First-principles data

DFT-HSE06 predicts that MnGe7SeTe7 (space group Cm) has a maximum atom-resolved spin moment of 4.476 μ_B.